compound & case & theory & remark & shortest Cu-Si distance from the solute [Å] & shortest Cu-Mo distance from the solute [Å] & Bader charge of the Cu solute [e] & Voronoi volume of the Cu solute [Å³] \\
\hline
Cu substituting for Mo at the coincidence interface of tetragonal MoSi$_{2}$(110) with bilayer graphene & lowest-energy configuration, one solute atom per 0.71 nm² of interface, 4:13 surface-cell coincidence, in-plane rotation of 13.9°, in-plane strains of 2.1% and 1.8% in the graphene & r2SCAN+rVV10 & an idealized interface, with no sites tried inside the graphene & 2.40 & 2.98 & -0.21 & 15.8 \\